The point defect V_In[0] (next to 3 Ag, 3 Au, 3 In and 2 Ni) in NiAuAgIn₂ (#156) (30 atoms per supercell) was studied in DFT-HSE06, where its density of states N(E) averaged over approximately EF ± 0.4 eV equals 0.369 states/eV per atom.
The (100) surface of La3Cu2Zn7 (C2/m) (13.2 Å film) was studied in r²SCAN+SOC, where its vacuum work function equals 3.13 eV.
Within DFT-PBEsol, Y₅ZrSb₆ (#12) is found to have a volume per atom of 27.7 Å³ per atom.
The point defect Cl_O in Rb₃IrO₄ (#139) (doped with 6.25% chlorine) was studied in DFT-HSE06, where its calculated widest gap in the density of states around EF equals 1.259 eV, its calculated E_gap (HOMO-LUMO) equals 1.259 eV, its total spin magnetic moment of the cell equals 7 Bohr magnetons and its largest local spin magnetic moment μ_spin equals 0.807 Bohr magnetons.